* gaseous diisopropyltellurium (Te(iPr)2), Te atom (bonded to 2 C), gas phase, single molecule: RPBE ΔSCF on r2SCAN+rVV10 geometries (remark: its lab check passed, but lacked some of these elements) core-level Te 3d5/2 binding-energy shift (relative to Te bonded to 2 C in gaseous TeEt2) -0.32 eV